Within r2SCAN meta-GGA, PbCo4U (space group F-43m, #216) is found to have a theoretical band gap of 0.00 eV.

Within DFT (PBEsol), Ge3Si4C3 (space group R3m) is found to have an average volume per atom of 14.7 A^3/atom.

Cr2InAlO8 (space group P-3m1, #164) was studied in HSE06 hybrid DFT, where its theoretical smallest direct gap equals 2.159 eV and its directional harmonic mean hole mass ⟨1/mh*⟩⁻¹ equals 1.552 m₀.

Cu3Ni6Ru4Co2 (space group C2/m, #12) (uniaxial [010] strain of -2.25%) was studied in HSE06 hybrid DFT, where its theoretical band gap equals 0.00 eV.

C12H8O4S4 (space group C222_1, #20) was studied in sX-LDA, where its theoretical band gap equals 1.96 eV.

FePt3Ni2 (space group Cmmm) was studied in EAM (force field), where its compression modulus equals 212 GPa.

Hf2Nb5 (space group I4/mmm) was studied in MS-B86bl, where its DOS within ~0.2 eV of EF equals 1.479 states/eV per atom.

Within SevenNet-0 (machine-learned potential), BiScY2S6 (space group C2/m, #12) is found to have a compression modulus of 63 GPa.